Computed values

At the PET-MAD, on structures that it relaxed and DFT didn't level, the (110) surface of tetragonal Ag₂Sc (#139) (remark: on (110), O next to Sc, H to Ag and Sc) shows a ΔE‡(H₂O* dissociation, MLIP//MLIP) of 0.58 eV, an E_TS for H₂O dissociation (relaxed and evaluated with an ML potential) of -0.52 eV and a MLIP energy of adjacent coadsorbed H₂O fragments (MLIP-relaxed structures) of -1.76 eV.
At the PET-MAD, on structures that it relaxed and DFT didn't level, the (101) surface of orthorhombic Zn₂BaSb₂ (#62) (remark: on (101), O next to Ba, H to Ba and Sb) shows a ΔE‡(H₂O* dissociation, MLIP//MLIP) of 0.76 eV, an E_TS for H₂O dissociation (relaxed and evaluated with an ML potential) of -0.35 eV and a MLIP energy of adjacent coadsorbed H₂O fragments (MLIP-relaxed structures) of -0.50 eV.